First-principles data

Task: estimate the DFT (PBE) result for CGe2Sn3 (I-4m2) (uniaxially strained by +4.5% along [110]).
Answer: density of states N(E) averaged over approximately EF ± 0.2 eV 0.192 states/eV per atom, energy difference ΔE with respect to the unstrained lattice 10.40 meV/atom and uniaxial stress (tension positive) 3.021 GPa

Task: estimate the DFT (PBEsol) result for CrNdO3 (Pm-3m).
Answer: magnetic moment 0.00 Bohr magnetons per atom

Q: What does MACE-MPA-0 (machine-learned potential) give for NiAg2 (I4/mmm)?
A: The V/N is 15.6 A^3/atom.

Q: What does revPBE give for Au4NBr (P-43m)?
A: The lowest zone-centre optic mode frequency (negative when imaginary) is 16.62 cm-1.

Q: What does r2SCAN meta-GGA give for K2NbO6Sb (Pm) ([100], [010] shear strain component = +1.5%)?
A: The energy difference ΔE with respect to the unstrained lattice is 1.187 meV/atom and the τ_shear is 1.597 GPa.

Task: estimate the DFT (PBEsol) result for HgTe (P3_221) (uniaxially strained by -1.5% along [1-100]).
Answer: mean ε_trans 0.501 %

Q: What does vdW-DF-C09 give for LuRbTe2 (I4/mcm)?
A: The directional harmonic mean hole mass ⟨1/mh*⟩⁻¹ is 0.968 m₀.

Task: estimate the PET-OMat-S (machine-learned potential) result for TiWO5 (Pmn21).
Answer: B0 158 GPa